Computed values

According to r2SCAN+rVV10//rev-vdW-DF2, CH$_{3}$CH(CH$_{3}$)NH$_{2}$ on Al/Cu-terminated η2-CuAl(001) (axis setting b < c < a) (remark: the same calculation in rev-vdW-DF2 missed its lab check) has an adsorption energy (negative if bound) of -1.54 eV and a formation energy (against CH4(g), NH3(g) and H2(g)) of 0.80 eV.
According to RPBE//rev-vdW-DF2, HI on PF$_{3}$/Mo(110) at a precoverage of 3.6 PF$_{3}$/nm² (simulation cell of 1.12 nm² in the surface plane) (remark: the same calculation in rev-vdW-DF2 missed its lab check on clean surfaces) has an adsorption energy (negative if bound) of -0.34 eV.
According to r2SCAN+rVV10//rev-vdW-DF2, atomic I adsorbed on Ni-terminated δ-Ni2Si(100) (axes b < a < c) precovered with 5.7 I per nm² (simulation cell of 1.05 nm² in the surface plane) (remark: the same calculation in rev-vdW-DF2 missed its lab check on clean surfaces) has an adsorption energy (negative if bound) of -2.50 eV and a change in adsorption energy from the clean surface (positive if weaker) of 0.74 eV.
According to RPBE//rev-vdW-DF2, Si$_{2}$Cl$_{6}$ adsorbed on Cl-precovered (7.8 nm⁻²) Si-terminated NbSi$_{2}$(10$\bar{1}$2) (simulation cell of 1.53 nm² in the surface plane) (remark: the same calculation in rev-vdW-DF2 missed its lab check on clean surfaces; the surface itself rearranges; the layer rearranges into a lower form than its reference) has an adsorption energy (negative if bound) of 0.28 eV and a change in adsorption energy from the clean surface (positive if weaker) of -0.15 eV.
According to r2SCAN+rVV10, CF$_{4}$ on clean GaAs(110) (molecular adsorption, coverage 0.74 nm⁻²) (remark: this method missed its lab check) has an adsorption energy (negative if bound) of -0.23 eV.
According to optB88-vdW//rev-vdW-DF2, adsorbed HCHO on the Al-terminated ZrAl$_{3}$(110) slab in the D0₂₃ structure (remark: the same calculation in rev-vdW-DF2 missed its lab check) has an adsorption energy (negative if bound) of -1.93 eV and a formation energy (against CH4(g), H2O(g) and H2(g)) of 0.33 eV.
According to r2SCAN+rVV10, acetic acid adsorbed on fluorinated anatase TiO2(001), with 4.7 terminal F per nm² (molecular adsorption, coverage 0.78 nm⁻²) (remark: not checked against measurements; the real surface's reconstruction is left out) has an adsorption energy (negative if bound) of -1.45 eV.
According to r2SCAN+rVV10//rev-vdW-DF2, RuCl2(CO)3 on B/Ru(0001) at an B precoverage of 23.9 atoms/nm² (supercell area of 1.59 nm²) (remark: the same calculation in rev-vdW-DF2 missed its lab check on clean surfaces; an adsorbed state may be short-lived; the search may have missed a lower arrangement of the layer) has an adsorption energy (negative if bound) of -2.94 eV.